First-principles data

At the r2SCAN+rVV10 level, trigonal HgGeS (P3m1) (remark: without LO-TO splitting) shows a highest Γ-point phonon frequency of 378 cm⁻¹.

At the HSE level, tetragonal LaCuAl<sub>2</sub>Ga (I4mm) (+3% biaxial (001) strain at constant perpendicular cell length) (remark: without LO-TO splitting) shows a highest Γ-point phonon frequency of 261 cm⁻¹.